Mo1 Ni4 V1(110) surface (space group #12), film thickness 7.4 Å
functional: r²SCAN
remark: doubtful: it includes the strain energy of another functional's geometry
E_surf: 3.1 J/m2

hexagonal ZnTe(10-10) surface (space group #186), film thickness 7.4 Å
functional: PBEsol
E_surf: 0.3 J/m2
observed: ZnTe (F-43m): surface energy = 0.56 J/m² ((110) face, fracture energy, fracture experiments)

galena (PbS) (space group Fm-3m), (110) surface, 14.6 Å film
functional: MACE-MPA-0 (machine-learned potential)
E_surf: 0.3 J/m2

Cu5 Ni2(001) surface (space group #12), film thickness 14.9 Å
functional: MACE-MPA-0 (machine-learned potential)
E_surf: 1.8 J/m2

Al1 Ga1 N1 P1(11-20) surface (space group #160), film thickness 7.1 Å
functional: PBEsol
remark: doubtful: it includes the strain energy of another functional's geometry
E_surf: 0.7 J/m2

Ga2Al3As5 (space group I-4m2), (100) surface, 8.1 Å film
functional: PBE+D3(BJ)
remark: doubtful: it includes the strain energy of another functional's geometry
E_surf: 0.9 J/m2

Gd1 Sb2 Y1(11-20) surface (space group #166), film thickness 4.4 Å
functional: r2SCAN+D3(BJ)
remark: doubtful: it includes the strain energy of another functional's geometry
E_surf: 1.1 J/m2

C49-TiSi2(100) surface, film thickness 5.3 Å
functional: SevenNet-0 (machine-learned potential)
E_surf: 1.7 J/m2

FeSi-type CrSi(001) surface, film thickness 11.4 Å
functional: PBEsol
remark: doubtful
E_surf: 2.5 J/m2

PtNi3 (space group C2/m), (100) surface, 8.5 Å film
functional: r²SCAN
remark: doubtful: it includes the strain energy of another functional's geometry
E_surf: 1.9 J/m2

C3 Hf2 Ti1(001) surface (space group #71), film thickness 19.1 Å
functional: PBE
remark: doubtful: it includes the strain energy of another functional's geometry
E_surf: 3.6 J/m2

wurtzite CdTe (space group P63mc), (10-10) surface, 4.0 Å film
functional: PET-OMAD-S (machine-learned potential)
E_surf: 0.2 J/m2

W(001) surface (space group #223), film thickness 5.7 Å
functional: PET-MAD-S 1.6 (machine-learned potential)
E_surf: 3.8 J/m2
observed: W (Im-3m): mean surface energy = 2.9 J/m²

rock-salt TiC(001) surface (space group #225), film thickness 4.3 Å
functional: SevenNet-0 (machine-learned potential)
E_surf: 1.9 J/m2
observed: TiC (Fm-3m): mean surface energy = 1.19 J/m² (face)

As1 Ga1 In1 P1(11-20) surface (space group #160), film thickness 4.1 Å
functional: MACE-MPA-0 (machine-learned potential)
E_surf: 0.5 J/m2

β-Si3N4(0001) surface, film thickness 7.3 Å
functional: r²SCAN
remark: doubtful: it includes the strain energy of another functional's geometry
E_surf: 3.0 J/m2
observed: Si3N4 (phase not stated): mean surface energy = 1.8 J/m² (clean powder)

As1 Ga1 In1 Sb1(11-20) surface (space group #160), film thickness 6.4 Å
functional: RPBE
remark: doubtful: it includes the strain energy of another functional's geometry
E_surf: 0.2 J/m2

Co3 Ga1(0001) surface (space group #194), film thickness 4.0 Å
functional: PBEsol
E_surf: 1.9 J/m2

Ag1 Na1 O2(100) surface (space group #12), film thickness 11.2 Å
functional: PBEsol
E_surf: 0.3 J/m2

δ-Pd2Al3(0001) surface, film thickness 10.4 Å
functional: LDA
remark: doubtful: it includes the strain energy of another functional's geometry
E_surf: 1.6 J/m2

Al4 Ta1 Ti1(100) surface (space group #10), film thickness 18.1 Å
functional: PET-OMat-S (machine-learned potential)
E_surf: 1.7 J/m2

Co1 Pt1 Si2(001) surface (space group #4), film thickness 9.4 Å
functional: PBE
remark: doubtful: it includes the strain energy of another functional's geometry
E_surf: 1.1 J/m2

zinc-blende GaN(110) surface, film thickness 7.9 Å
functional: SevenNet-l3i5 (machine-learned potential)
E_surf: 1.7 J/m2

In2 Pt1 Sr1(001) surface (space group #63), film thickness 8.0 Å
functional: PBEsol
remark: doubtful: it includes the strain energy of another functional's geometry
E_surf: 1.1 J/m2

Co1 Ge2 Ni1(010) surface (space group #31), film thickness 21.3 Å
functional: PBE
E_surf: 2.1 J/m2

TiO2 (space group Pnma), (001) surface, 18.0 Å film
functional: Buckingham (force field)
E_surf: 0.7 J/m2
observed: TiO2 (rutile, P42/mnm): mean surface energy = 2.2 J/m² (surface enthalpy)

C1 N1 Ti3 V1(100) surface (space group #44), film thickness 4.1 Å
functional: PET-OMAD-S (machine-learned potential)
E_surf: 2.2 J/m2

AgCrTe2 (space group P-3m1), (11-20) surface, 6.3 Å film
functional: PBEsol
E_surf: 0.6 J/m2

Co1 H6 Sr2(111) surface (space group #225), film thickness 4.3 Å
functional: LDA
remark: doubtful: it includes the strain energy of another functional's geometry
E_surf: 0.7 J/m2

Li4NH (space group I41/a), (001) surface, 9.8 Å film
functional: PBE+D4
E_surf: 0.9 J/m2

Al1 O4 Ta1(110) surface (space group #12), film thickness 7.2 Å
functional: LAK
remark: doubtful: it includes the strain energy of another functional's geometry
E_surf: 0.9 J/m2

Ge2 Ni1 Pt1(010) surface (space group #26), film thickness 6.1 Å
functional: PET-OMat-S (machine-learned potential)
E_surf: 1.4 J/m2